Calculated properties

HSE06 gives the (11-20) surface plane of CsRb3Au4 (No. 166) (11.5 Å film) a calculated smallest direct gap of 1.293 eV. HSE12 predicts that the (010) surface plane of Sr2GaSbP (No. 11) (4.4 Å film) has a calculated smallest direct gap of 0.368 eV. HSE06 predicts that the (100) surface plane of BeHg2Te3 (No. 36) (19.6 Å film) has a calculated smallest direct gap of 1.598 eV. HSE12 predicts that the (001) surface plane of MgH2OCl2 (No. 62) (5.6 Å film) has a calculated smallest direct gap of 5.718 eV.